DFT results

a-InGaZnO₄ at a low density of 5.53 g/cm³, O atom (bonded to 1 In and 2 Ga; 3.84 Å from the defect) at interstitial H (charge +1; as a hydroxyl; nearest metals Zn at 2.5 Å, Ga at 2.7 Å, In at 2.8 Å, Zn at 2.9 Å and Zn at 3.0 Å); DFT-r2SCAN (remark: such values missed their lab check; a learned potential made the glass); oxygen-17 quadrupolar coupling C_Q 5.40 MHz; EFG asymmetry parameter η 0.20